{"compound": "pristine tantalum (110) substrate", "system": "surface Ta atom (bonded to H and 10 Ta, and to Si of the adsorbate; 0.1 Å above the adsorbate-free surface's top heavy atom; Ta-Ta 2.77 to 3.61 Å, Ta-adsorbate Si 2.54 Å; one of 2 alike) beside reacted Si2H6 (split into H2Si2 (on Ta) and 4 × H (on Ta)), areal coverage of 0.81 per square nanometer", "method": "r2SCAN on r2SCAN+rVV10 geometries", "remark": "other products may be lower", "Bader charge on Ta in the ground state [e]": 0.19, "net Bader charge of the core-ionized tantalum atom, core-hole charge included [e]": -0.57}